DFT results

| Compound | System | Theory | Theoretical band gap [eV] |
|---|---|---|---|
| α-Y$_{2}$Si$_{2}$O$_{7}$ | -0.5% strain applied along the [001] axis | B3PW91 | 6.84 |